Calculated properties

We ran PET-MAD-S 1.6 (machine-learned potential) on a neutral Ga-on-Sb antisite defect in zinc-blende gallium antimonide (Sb-rich environment, 32 atoms per supercell) and found that its E_form is 1.59 eV. When a neutral Al vacancy (next to 1 N and 3 O) in Al3NO3 in R-3m (28-atom cell, from the pure elements) is calculated with SevenNet-0+D3(BJ) (machine-learned potential), the E_form is 9.82 eV. When a neutral Ge-on-Pb antisite in PbGe in F-43m (32-atom cell, Pb-rich) is calculated with PET-OMat-S (machine-learned potential), the E_form is -0.72 eV. We ran PET-MAD-S 1.6 (machine-learned potential) on a neutral P-on-In antisite defect (site 2 of 3) in As5 Ga3 In3 P1 in R3 (24-atom supercell, referenced to the pure elements) and found that its E_form is 1.88 eV.